{"formula": "hexagonal Pd2As", "case": "(10-10) surface plane, d_slab = 17.3 Å", "xc": "DFT-PBEsol", "average DOS within approximately ±0.2 eV of the Fermi level [states/eV per atom]": 0.468}
{"formula": "PtNiSi2", "sg": "Pmn21", "xc": "DFT-r2SCAN", "average DOS within approximately ±0.2 eV of the Fermi level [states/eV per atom]": 0.254}
{"formula": "gupeiite (Fe3Si)", "xc": "DFT-PBEsol", "remark": "doubtful", "average DOS within approximately ±0.2 eV of the Fermi level [states/eV per atom]": 0.822, "spin polarization near EF [%]": 2.38}
{"formula": "ZrCuSiAs", "sg": "P4/nmm", "case": "(100) surface plane, d_slab = 5.5 Å", "xc": "WC", "average DOS within approximately ±0.2 eV of the Fermi level [states/eV per atom]": 0.602}
{"formula": "CoCu", "sg": "C2/m", "case": "(100) surface, 8.1 Å film", "xc": "DFT-r2SCAN", "average DOS within approximately ±0.2 eV of the Fermi level [states/eV per atom]": 0.571, "spin polarization near EF [%]": -47.36, "largest local spin magnetic moment μ_spin [μB]": 1.878}
{"formula": "ZrPtSe3Te", "sg": "Cm", "xc": "rev-vdW-DF2", "average DOS within approximately ±0.2 eV of the Fermi level [states/eV per atom]": 0.260}
{"formula": "Ni2TlS2", "sg": "I4/mmm", "case": "(100) surface, 3.7 Å film", "xc": "DFT-r2SCAN", "average DOS within approximately ±0.2 eV of the Fermi level [states/eV per atom]": 0.637}
{"formula": "MnFeSSe", "sg": "Pmm2", "xc": "DFT (LDA)", "remark": "doubtful", "average DOS within approximately ±0.2 eV of the Fermi level [states/eV per atom]": 0.831, "mean Fermi velocity ⟨vF⟩ [10⁵ m/s]": 1.768, "spin polarization near EF [%]": -35.20, "largest local spin magnetic moment μ_spin [μB]": 2.109}